First-principles data

ZnPVO5 (C2/c, #15), neutral Zn-site vacancy, 32-atom cell
functional: HISS
theoretical HOMO-LUMO gap: 1.139 eV
total spin magnetic moment of the cell: 6 μB
maximum atom-resolved spin moment: 1.317 μB

Cd2Al7GeAs8S2 (R3m, #160), middle pair
functional: r2SCAN
theoretical HOMO-LUMO gap: 0.000 eV

platinum silver selenide Pt2AgSe3 (P-3m1, #164), neutral Se-on-Pt antisite (6-fold site), 36-atom cell
functional: AM05
theoretical HOMO-LUMO gap: 0.000 eV

In6GaP4As3 (Cm, #8), neutral As-on-In antisite (site 5 of 6), 42-atom cell
functional: LDA
theoretical HOMO-LUMO gap: 0.000 eV

In3PAsSb (Pm), Cd substituting for In (site 1 of 6), 8.33% Cd
functional: r2SCAN+D4
theoretical HOMO-LUMO gap: 0.000 eV

anticotunnite Li2O, Cd atom occupying a Li lattice site (3-fold site), 1 in 32
functional: M08-SO
theoretical HOMO-LUMO gap: 3.926 eV
total spin magnetic moment of the cell: 1 μB
maximum atom-resolved spin moment: 0.305 μB

mercury zinc telluride Hg4Zn3Te7 (Cm, #8), Al atom occupying a Hg lattice site (site 4 of 4), 1 in 12
functional: LDA
theoretical HOMO-LUMO gap: 0.000 eV

LiNbO3-type ZnPbO3 (R3c, #161), neutral Zn-site vacancy, 40-atom cell
functional: MS0
theoretical HOMO-LUMO gap: 0.000 eV

Ga7AlAsSb7 (R3m, #160)
functional: r2SCANh
theoretical HOMO-LUMO gap: 0.167 eV

ordered Si0.5Sn0.5 (P3m1, #156), P atom occupying a Sn lattice site (site 1 of 4), 1 in 16
functional: DD-r2SCANH
theoretical HOMO-LUMO gap: 0.000 eV

orthorhombic BaH4P2O8, neutral H-site vacancy (site 2 of 2), 60-atom cell
functional: DD-PBE0
theoretical HOMO-LUMO gap: 5.065 eV
total spin magnetic moment of the cell: 1 μB
maximum atom-resolved spin moment: 0.577 μB

magnesium tin antimonide MgSnSb (P1, #1)
functional: HSE06
theoretical HOMO-LUMO gap: 0.000 eV